First-principles data

optB88-vdW//rev-vdW-DF2 gives *CH3NCH + *O → *CH3NC + *OH on Ru(0001) (remark: not checked against measurements) a surface reaction energy ΔE, each adsorbate in its own cell of 0.80 eV.
rev-vdW-DF2 gives the reaction CHCHO* → C2H2* + O* on Mo(110) (remark: not checked against measurements) a surface reaction energy ΔE, each adsorbate in its own cell of -2.37 eV.